First-principles data

tetragonal La3Au2 (I4/mmm) by DFT-PBEsol -> N(E) within ~0.2 eV of EF 0.933 states/eV per atom
Co2Nb3Ge4 (C2/m) by DFT (r2SCAN) -> N(E) within ~0.2 eV of EF 0.479 states/eV per atom, spin polarization P close to the Fermi level 1.13 %, highest spin moment of any atom 0.789 Bohr magnetons
tetragonal YPd5Al2 (I4/mmm), at 10 GPa by LAK -> N(E) within ~0.2 eV of EF 0.243 states/eV per atom
tetragonal MgZrBi (P4/nmm) by DFT (LDA) -> N(E) within ~0.2 eV of EF 0.315 states/eV per atom